With ωB97X-D3(BJ), we obtain for the product complex of the gas-phase silylation Ru(acac)2(CO)2 + SiH2Cl2 → Ru(SiHCl2)(acac)(CO)2 + Hacac (singlet; Hacac: acetylacetone (enol), acac: acetylacetonate) a r(H–O) for the bond made in the reaction of 1.00 Å and a Mayer bond order of the new H–O bond made by the reaction of 0.87.

With HSE06, we obtain for Zn on Hf's site near the interface of amorphous HfO2 on amorphous InGaZnO4 (0.5 Å into the amorphous HfO2 from interface 2, at a site bonded to 8 O) (remark: one site in one model; a metastable level; includes a wider rearrangement of the stack; involves a charge at which the stack's own anions bond to each other; not converged with the cell's size; this method missed its lab check; includes rebonding) a mass-weighted atomic displacement on charge capture or emission, ΔQ (+2/+1) of 5.7 amu^½ Å.

With r²SCAN+rVV10, we obtain for the band of the O-H stretch of hydrogen-bonded OH bonded to Hf and Si (one mode per cell) at the reacting site before the step O-HfCl3* + iPrOH → O-HfCl2(OiPr)* + HCl (earlier: HfCl4 binds at O-H and loses Cl as HCl) on α-cristobalite SiO2(101) with 4.9 single silanols per nm² (1.6 nm² cell) (remark: such values missed their lab check in r2SCAN+rVV10; rough for a hydrogen-bonded group) a band position with Morse anharmonic correction of 3326 cm⁻¹.

Calculations on vanadium (V, which isn't a vacancy) on Sn's site in rutile SnO2 (P42/mnm) (charge 0, spin 1/2, about D2h symmetry, nucleus: Sn with 6 O at 2.05 to 2.08 Å, 3.17 Å from the atom with the most spin, mean of 2 alike) with PBEsol on HSE06 geometries yield an integrated spin magnetization in the atom's Voronoi volume of 0.020 electrons.

Calculations on a surface Hf atom (bonded to 6 O, and to O of the adsorbate; 1.6 Å below the adsorbate-free surface's top heavy atom) beside reacted CoCp(CO)2 (turned into C7H7CoNO2 (with NH2 from the slab, on Hf)) on aminated m-HfO2(001) (3.8 μ-NH2 nm⁻², 3.8 μ-OH nm⁻²) (adsorbate coverage of 0.95 per nm²) with r²SCAN+rVV10 (remark: the surface is metastable, as it has a lower form; other products may be lower) yield a smallest bond length d(Hf–O) of 1.99 Å, a largest bonded Hf–O distance of 2.22 Å and a Hf–O bond length to the adsorbate of 2.27 Å.

With RPBE//rev-vdW-DF2, we obtain for the surface reaction H2* + O* → OH* + H* on the Al/Ru-terminated RuAl(110) surface (remark: DFT didn't follow the whole path) an activation barrier with respect to the separately adsorbed reactants of 1.37 eV.

Calculations on Ti(OiPr)4 adsorbed on bare Cu2O(111) (adsorbed as the whole molecule, 0.81 per square nanometre) with RPBE-D3//r²SCAN+rVV10 (remark: not checked against measurements) yield an adsorption energy, negative when adsorption is favourable of -3.29 eV.

With HSE06 ΔSCF on r²SCAN+rVV10 geometries, we obtain for an O atom (in C5H7O2; bonded to C, and to Zr of the surface; accepting an H bond from O) of reacted acetylacetone (enol) (split into C5H7O2 (on Zr) and H (on O)) on bare (001) surface of monoclinic ZrO2 (adsorbate coverage of 0.93 per nm²) (remark: its lab check passed, but had no case like this; the surface is metastable, as it has a lower form; other products may be lower) an EB(O 1s) (adsorbate-free surface E_vac = 0, calibrated to one experimental line) of 537.76 eV and an O 1s BE shift from the substrate signal of 2.07 eV.